Simulation summary

[GGA-PBEsol] RbLiSnBrCl5 (P1): energy of mixing from RbLiSnCl6 and RbLiSnBr6 in the P312 structure = -0.441 meV/atom